RPBE//r2SCAN+rVV10 run on initially bare α-MoO3(010), after replacing 0.8 O per nm² by S, reaction O(surface) + H2S(g) → S(surface) + H2O(g), 1.29 nm² cell (remark: not checked against measurements; the slab may be too thin) finished: mean reaction energy (from zero up to this coverage) = 0.06 eV
r2SCAN with semicore states run on amorphous In-Ga oxide (In:Ga = 1:1), O atom (bonded to 1 In and 2 Ga at 1.86 to 2.20 Å), defect-free, quenched sample 8 (remark: such values missed their lab check; a learned potential made the glass) finished: quadrupole coupling C_Q of ¹⁷O = 4.51 MHz
DFT-LDA run on rutile-type TiO₂ with 2 substitutional Y on the Ti sublattice and 1 vacancy on the O sublattice per 8-formula-unit cell, lowest arrangement found, (110) film clamped to the lattice of SnO2, space group Imm2 (remark: not checked against measurements; for one orientation of the dopants; the film keeps a shear from its dopants' order) finished: strain imposed on the film's plane through the basal lattice constant (positive if tensile) = 0.61 %, strain imposed on the film's plane through lattice constant c (positive if tensile) = 2.96 %
optB86b-vdW on r2SCAN geometries run on V2N in P-31m, Bi on N's site, the lowest of the inequivalent sites, rich limits set by the pure elements or spontaneous vacancies, ignoring other compounds (remark: not checked against measurements) finished: solution energy (V-rich, Bi from bulk Bi) = 7.47 eV, solution energy (N-rich, Bi from bulk Bi) = 10.75 eV
HSE06 hybrid DFT run on near-interface O vacancy in HfO₂/SiO₂/strained Si₀.₇₅Ge₀.₂₅(001) (in-plane lattice constant of Si), located 2.5 Å into the amorphous SiO₂ film from interface 1, the upper (001) Si₀.₇₅Ge₀.₂₅ surface, bonded to 2 Si atoms (remark: one site in one model; one charge is only metastable; this method missed its lab check; includes rebonding) finished: mass-weighted displacement ΔQ between the charge states (+2/0) = 18.4 amu^½ Å
r2SCAN-D4//ωB97X-D3(BJ) run on gas-phase HBr activation by PtCl₂(CO) through oxidative addition to yield PtHBrCl₂(CO) (remark: the same calculation in ωB97M-V missed its lab check on activation energies) finished: activation enthalpy at 298 K (from separated reactants, singlet path) = -23.2 kJ/mol
rev-vdW-DF2 run on reaction Ru(Me-amd)2(CO)2* → Ru(Me-amd)2(CO)* + CO* on Ru(0001) precovered with 4.4 C2H5 per nm², 1.59 nm² cell, Me-amd: N,N'-dimethylacetamidinate (remark: this method missed its lab check on clean surfaces' barriers; the barrier may be too high, as the path starts above the reactants' lowest state; the layer rearranges into a higher form than its reference, and a lower one may exist; the search may have missed a lower arrangement of the layer; the clean surface was searched harder than the layer; it binds differently on the clean surface) finished: energy of the transition state less that on the clean surface, both relative to the gas = 3.17 eV
harmonic transition-state theory on RPBE//rev-vdW-DF2 run on reaction MoH2Cp2* → MoHCp2* + H* on Mo(110) precovered with 11.4 O per nm², A = 1.75 nm² (remark: an adsorbate's ring lies on the surface, and has nearly left its metal; the layer has a lower arrangement that the search missed; the barrier may be far too high, as the path may not begin at the reactant's lowest pose; the layer rearranges into a higher form than its reference, and a lower one may exist; only an estimate, as no saddle converged; may be too fast, as any rise to the separated fragments isn't counted; the reactant is unbound in this method, so this means little) finished: log10 of the forward rate constant in s⁻¹ (200 °C) = 4.0, log10 of the forward rate constant in s⁻¹ (300 °C) = 5.6, log10 of the forward rate constant in s⁻¹ (400 °C) = 6.8
HSE06 ΔSCF run on amorphous Al2O3 on amorphous SiO2, O atom (bonded to 3 Al at 1.78 to 1.88 Å; 2.6 Å from the defect's centre; 5.4 Å into the amorphous Al2O3 from the interface) at an O vacancy (charge -2; 5.2 Å into the amorphous Al2O3 from the interface) in a stack (remark: atoms' shifts narrowly missed their lab check; one small model of the interface) finished: core-level O 1s binding-energy shift (relative to the mean line inside the amorphous Al2O3 without the defect) = -0.83 eV
r2SCAN+rVV10 run on MgF2(110), top Mg atom (originally bonded to 5 F) carrying 2 tfac (the surface has 2 F fewer; tfac = trifluoroacetylacetonate), 1.58 nm² cell (remark: a state may be metastable) finished: Bader charge of the Mg atom = 1.79 e, total Bader charge of the ligands = -1.77 e, outward displacement of the Mg atom = 0.26 Å, length of the Mg atom's shortest bond to the surface = 1.93 Å, number of the Mg atom's remaining bonds to the surface = 4
r2SCAN meta-GGA run on interstitial La in amorphous MgSiO₃, q = 0, average of the lowest-energy sites of the cells (remark: this method missed its lab check; a learned potential made the glass; charge or spin leaves the guest in some cells) finished: distance from La to its nearest atom = 2.36 Å
r2SCAN meta-GGA run on Pd₂Si in P-62m, freestanding 1.68-nm-thick (10-10)-oriented thin film, atomic layers: 21, termination: Pd on Si (both surfaces), as-cut outer layer spacing: 0.34 Å (remark: not checked against measurements) finished: excess energy over the bulk crystal (0 K) = 0.162 eV/atom, excess energy per nominal surface area (0 K) = 1.54 J/m²
r2SCAN meta-GGA run on (V_O + H) near the interface of β-Ga₂O₃(-201) with overlying amorphous Al₂O₃, 5.0 Å deep in a-Al₂O₃, measured from interface 1 (remark: one site in one model; a lower structure may be missing; the passivant doesn't stay bonded at the defect; not checked against measurements) finished: binding energy (positive if bound) relative to interstitial H 5.3 Å into the amorphous Al2O3 (Fermi level at the VBM of β-Ga2O3) = -1.28 eV, binding energy (positive if bound) relative to interstitial H 5.3 Å into the amorphous Al2O3 (Fermi level at mid-gap of β-Ga2O3) = -1.28 eV
LAK on r2SCAN geometries run on amorphous In-Ga-Zn oxide (In:Ga:Zn = 1:1:4), Zn atom (neighbours O at 2.01, 2.05 and 2.13 Å; H at 1.64 Å; nearest metal Zn at 2.79 Å; 1.64 Å from the defect) at an O vacancy with one H 2.3 Å away (charge 0; as H on metal; the missing O was bonded to 1 In and 3 Zn; the metals nearest to the vacant site are Zn at 1.7 Å, Zn at 1.8 Å, Zn at 1.8 Å, In at 2.3 Å and Ga at 3.6 Å) (remark: a learned potential made the glass; it may ionize in a larger cell; this form is never the stable one in HSE06) finished: net s spin on the atom (in its PAW sphere) = -0.007 electrons, net p spin on the atom (in its PAW sphere) = 0.005 electrons, net d spin on the atom (in its PAW sphere) = 0.019 electrons
DD-PBE0 on HSE06 geometries run on m-O₂Zr, Mn on the Zr site (MnZr), charge -2, spin 5/2, about C1 symmetry, nucleus: O with 2 Zr at 1.98 to 2.01 Å and 1 Mn at 2.24 Å, 2.24 Å from the atom with the most spin finished: isotropic ¹⁷O hyperfine coupling a = -6.74 MHz, axial ¹⁷O hyperfine coupling b (A∥ = a + 2b) = -1.32 MHz, quadrupole coupling eQVzz/h of ¹⁷O = 0.58 MHz, net spin on the atom (in its Voronoi cell) = 0.043 electrons
HISS run on chlorine interstitial defect in a-In-Ga-O, In/Ga = 2/1, where the charge -1 state is a chloride ion with Cl bound to one In at 2.49 Å and another at 2.86 Å, Fermi energy at the conduction band edge, relative to half a Cl₂ molecule (remark: a learned potential made the glass; not checked against measurements; one site in one model) finished: formation energy (charge -1) = -1.08 eV
optB86b-vdW on r2SCAN geometries run on RuTi in Pm-3m, vacancy-assisted Mn migration, occupying the Ru lattice site, associated with a missing Ru atom (remark: not checked against measurements) finished: solute-vacancy binding energy (positive if they attract) = -0.03 eV
r2SCAN on HSE06 geometries run on A-type La₂O₃, N–N defect pair (NO–NO), charge +3, spin 1/2, on the O site with 4 La at a mean 2.39 Å and the O site with 4 La at a mean 2.39 Å, about Ci symmetry, nucleus: La with 6 O at 2.34 to 2.71 Å and 1 N at 2.98 Å, 2.98 Å from the atom with the most spin, mean of 2 alike (remark: the isotropic part lacks core polarization) finished: isotropic ¹³⁹La hyperfine coupling a = -4.78 MHz, axial ¹³⁹La hyperfine coupling b (A∥ = a + 2b) = 0.32 MHz
DFT-LDA run on Sr-doped antipolar orthorhombic Pbca Hf₀.₅Zr₀.₅O₂ with 3.12% Sr on the cation sites and 1.56% charge-compensating O vacancies on the O sites, on a (001) polar-phase template at -3% epitaxial strain, in its own energetically favored orientation, one Zr₁₆Hf₁₅SrO₆₃ quasirandom configuration (remark: not checked against measurements) finished: energy relative to the polar Pca21 film = -87.2 meV per formula unit
DD-r2SCAN run on tetragonal O₃SrTi, vanadium on the Ti site, total spin moment of 0 μB in the +1 charge state and 1 μB in the 0 charge state (remark: depends on the cell's size; may include a distortion of the host itself; such barriers missed their lab check, and real ones can be far lower) finished: Marcus capture barrier (electron capture at charge +1) = 0.06 eV, classical capture barrier from the configuration-coordinate curves (hole capture at charge 0) = 0.29 eV, Marcus capture barrier (hole capture at charge 0) = 0.19 eV
ωB97X-D3(BJ) run on gas-phase reaction between Ga(CH₃)₃ and NH₂ yielding Ga(CH₂)(CH₃)₂ and NH₃ by abstraction finished: Hirshfeld charge on the Ga in the first product = 0.49 e, N-H distance (new bond in the second product) = 1.01 Å, N-H Mayer bond order (new bond in the second product) = 1.00, Hirshfeld charge on the N in the second product = -0.33 e
r2SCAN meta-GGA run on AlN in P63mc, cleavage through a sheet of Sb on N sites in the (10-10) plane, wurtzite structure, 1.62 Sb per nm² or 1 per 4 primitive cells of the plane, neutral cell, cut between atomic planes 1.79 Å apart, with Al and N outermost on both sides (remark: not checked against measurements) finished: change in the rigid work of separation per Sb atom (from the pure crystal's) = -3.67 eV, peak traction (in rigid separation) = 39.2 GPa, relative change in the peak traction (from the pure crystal's) = -11.9 %
G₀W₀@r2SCAN + r2SCAN relaxation energies run on ordered Ga₀.₁₂₅Al₀.₈₇₅N in Cm, interstitial Ar (Arᵢ), atomically ordered alloy (remark: the carriers may be the host's own; a lower state may be missing; an unsure finite-size correction; a charge may not be stable; the host's gap may be too narrow; not converged with the cell's size; not checked against measurements) finished: transition level above valence band (+2/+1) = 1.39 eV
rev-vdW-DF2 run on reaction HfCp(NH)* → Hf(Cp)* + NH* on Hf/N-terminated HfN(100) finished: Hf-N distance in the transition state (breaking bond) = 3.17 Å, magnitude of the transition state's imaginary frequency (rigid slab) = 122 cm-1, net Bader charge on the adsorbate in the transition state = -0.65 e, zero-point correction to the forward barrier = 0.00 eV
r2SCAN+rVV10 run on hydroxylated ZnO (wurtzite) (0001), 5.6 bridging OH/nm^2, reaction OH* + phenol → OPh* + H2O (surface group's replacement), surface supercell of 1.08 nm² (remark: the polar slab has an unscreened field; the product isn't quite the equation's) finished: zero-point correction to the reaction energy (from the separated reactants to the separated products) = -0.05 eV
G0W0@ωB97X-D3(BJ)//ωB97X-D3(BJ) run on gaseous CBrI, name: bromoiodomethylene finished: binding energy of occupied level 1 (counted from the highest, with levels of like energy grouped) = 9.2 eV, binding energy of occupied level 2 (counted from the highest, with levels of like energy grouped) = 10.2 eV, binding energy of occupied level 3 (counted from the highest, with levels of like energy grouped) = 10.5 eV, binding energy of occupied level 4 (counted from the highest, with levels of like energy grouped) = 12.6 eV, binding energy of occupied level 5 (counted from the highest, with levels of like energy grouped) = 12.8 eV, binding energy of occupied level 6 (counted from the highest, with levels of like energy grouped) = 13.8 eV
r2SCAN+rVV10 run on bare GaN (10-10) substrate, Si atom (bonded to 4 F, and to N of the surface) of intact adsorbed SiF4, adsorbed at a surface density of 1.01 × 10¹⁴ per cm² (remark: partly dissociated, with a bond stretched by over 18%) finished: shortest bond length Si-F = 1.57 Å, longest bond length Si-F = 1.92 Å, bond length Si-N (to the surface) = 1.73 Å, height above the adsorbate-free surface's top heavy atom = 1.7 Å
LAK on r2SCAN geometries run on 4H-SiC (P63mc) with Sb on 0.781% of the C sites (3.8×10²⁰ cm⁻³), periodic array of neutral dopants, site beside 4 Si (hexagonal), at the undoped r2SCAN lattice, site symmetry 3m, no spin-orbit coupling (remark: not checked against measurements; another form is close in energy, and other methods may prefer it; its carriers are neither clearly free nor bound; the valence band edge is ill-defined) finished: shift on doping of the lowest level into which the valence band edge splits = -0.068 eV, spectral weight of the lowest level into which the valence band edge splits = 67 %, shift on doping of the second-lowest level into which the valence band edge splits = 0.330 eV, spectral weight of the second-lowest level into which the valence band edge splits = 26 %
PBEsol on r2SCAN geometries run on Mo2C in Pbcn, Ir migration by the vacancy mechanism, on Mo's site, paired with a vacancy of Mo, axes a < c < b, rich limits set by the pure elements or spontaneous vacancies, ignoring other compounds (remark: the same calculation in r2SCAN missed its lab check; diffusion in real samples may be far faster) finished: activation energy of diffusion with equilibrium vacancies (Mo-rich) = 5.28 eV, activation energy of diffusion with equilibrium vacancies (C-rich) = 4.97 eV
HSE06 hybrid DFT run on CaF2 in Fm-3m, O on F's site next to interstitial F, in its lowest form at each charge (remark: the supercell may bias an open shell's anisotropy; not checked against measurements) finished: change in formation energy at a hydrostatic volume change of -1.5% (charge -1, Fermi level at the valence band top) = 88 meV, change in formation energy at a hydrostatic volume change of +1.5% (charge -1, Fermi level at the valence band top) = -86 meV, change in formation energy at -2% biaxial strain in the (001) plane in the most favourable orientation (charge -1, Fermi level at the valence band top) = 99 meV, change in formation energy at +2% biaxial strain in the (001) plane in the most favourable orientation (charge -1, Fermi level at the valence band top) = -296 meV, change in formation energy at -1% strain under uniaxial stress along [110] in the most favourable orientation (charge -1, Fermi level at the valence band top) = 9 meV, change in formation energy at +1% strain under uniaxial stress along [110] in the most favourable orientation (charge -1, Fermi level at the valence band top) = -42 meV
r2SCAN+rVV10 run on a 2-atom Pt cluster on bare rutile TiO2(110), lowest form found, unreacted with the surface (remark: this method missed its lab check; depends on the slab's thickness) finished: binding energy per atom against isolated adatoms (positive if bound) = 0.86 eV, energy to detach one atom as an isolated adatom = 1.73 eV, energy per atom relative to the bulk metal = 2.67 eV, binding energy per atom against free atoms (positive if bound) = 3.44 eV
r2SCAN+rVV10 run on a free-standing (110) film of 6 cation layers cut from rutile (P42/mnm) SnO2, 2×1 cell, bare, doped with 2 Al for Sn and 1 O vacancy per 43 Å² cell, dopants in the middle layers (remark: not checked against measurements) finished: mean effective coordination number of Al = 4.9, mean bond length of Al = 1.876 Å, mean Bader charge of Al = 2.51 e, shortest distance from Al to Al = 2.75 Å, shortest distance from Al to O vacancy = 2.37 Å, mean change in the bond vectors far from the dopants = 0.03 Å